{"compound": "Y2AuCu4Ga3", "space_group": "P-4m2", "system": "neutral Ga vacancy (5-fold site), 30-atom cell, from the pure elements", "method": "WC", "remark": "doubtful: it includes the strain energy of another functional's geometry", "E_form [eV]": 1.36}